6H-carborundum in No. 186, +1.8% shear strain between [11-20] and [0001] by GLLB-SC -> calculated E_g 3.29 eV; vs experiment: unstrained SiC (6H, P63mc): band gap = 2.86 eV (298 K, indirect)
ZrTiPd2Si4 in No. 6 by SCAN -> calculated E_g 0.00 eV
GeSi2O6 in No. 5, +0.5% biaxial strain in the (010) plane by HSE06@PBE -> calculated E_g 6.27 eV
HfZrN2 in P-3m1, -1.5% uniaxial strain along [11-20] by LDA -> calculated E_g 0.00 eV